Calculated properties

compound  symmetry  method  shear modulus [GPa]  Young's modulus [GPa]
trigonal Sr₃NiCu₂  P-3m1  r2SCAN meta-GGA  11  29